Formula  Space group  Case  Theory  Remark  Result
Rh7In3  C2/m  (110) surface, 7.7 Å film  r2SCAN+D3(BJ)+SOC  doubtful: it includes the strain energy of another functional's geometry  surface energy 2.29 J/m2
Ti2Nb2CN3  P4mm  O substituting for N (ON) (site 3 of 3), 1/12 substitution  HSE06 hybrid DFT  -  substitution energy -1.05 eV
Rh3Pt  Pm-3m  neutral Pt monovacancy (VPt), 32-atom simulation cell  DFT (PBEsol)  -  density of states within about 0.4 eV of the Fermi level 1.489 states/eV per atom
tetragonal barium tungstate  -  Cu substituting for W (CuW), doped with 12.5% copper  HSE06 hybrid DFT  -  calculated gap between filled and empty levels 2.334 eV; net spin moment of the cell 5 μB; largest spin moment on one atom 0.918 μB
ordered Ga0.8Al0.2As0.2Sb0.8(010) slab  Cm  6.4 Å thick layer  r2SCAN meta-GGA  -  calculated smallest direct gap 0.634 eV
TiSiO4 (titanium orthosilicate)  Cmmm  (010) facet, 12.6 Å thick layer  DFT (PBEsol)  -  electron affinity 6.64 eV
TiAlV2C4  C2/m  (010) surface, 4.4 Å film  MACE-MPA-0 (machine-learned potential)  doubtful  surface energy 2.53 J/m2
MgSnSi2O6  R3  -  r2SCAN+rVV10  -  hole mass (harmonic mean over directions) 1.294 m_e
HfCrP  P-62m  -  DFT (PBEsol)  -  lowest optical phonon at the zone centre (negative if imaginary) 113.2 cm⁻¹
Cr3Ge  Pm-3n  Sn substituting for Ge, 1 in 8  DFT (PBEsol)  -  substitution energy 1.74 eV
K2Li2HfSe4  C2/m  neutral Li monovacancy (VLi), 27-atom supercell, referenced to the pure elements  DFT (PBEsol)  -  defect formation energy 2.79 eV
MgZn2Al2  I4/mmm  Ag substituting for Zn, 1 in 10  HSE06 hybrid DFT  -  substitution energy 0.03 eV